formula; space group; system; functional; result
Na₂CeCo₃F₁₂; R3̄m, #166; -; r2SCAN+U; "energy above the convex hull 176 meV/atom; volumetric mass density 3.43 g/cm^3"
Tl2AgCu2Br6; C2/m; -; r2SCAN+rVV10; volume per atom 28.7 Å³/atom
Ca₂RuSi₂; C2/m, #12; 99Ru Mössbauer spectroscopy; r²SCAN; "Ru Mössbauer isomer shift with respect to ruthenium metal -0.28 mm/s; Ru quadrupole interaction eQV_zz -0.25 mm/s; Vzz(Ru) -3.19 ×10²¹ V/m²; EFG asymmetry (Ru) 0.13"
V3W3Mo2; Immm; -; r²SCAN; volume per atom 14.7 Å³/atom